Simulation summary

Compound  System  Functional  Remark  Ratio of the interatomic potential to the unscreened nuclear Coulomb repulsion at 0.9 Å  Ratio of the interatomic potential to the unscreened nuclear Coulomb repulsion at 1 Å  Ratio of the interatomic potential to the unscreened nuclear Coulomb repulsion at 1.1 Å  Ratio of the interatomic potential to the unscreened nuclear Coulomb repulsion at 1.2 Å  Ratio of the interatomic potential to the unscreened nuclear Coulomb repulsion at 1.3 Å  Ratio of the interatomic potential to the unscreened nuclear Coulomb repulsion at 1.4 Å
an isolated pair of neutral Lu atoms  lowest electronic state found, the interaction energy over the bare nuclei's repulsion  scalar-relativistic r2SCAN  not checked against measurements  0.00527  0.00347  0.00232  0.00159  0.00109  0.000749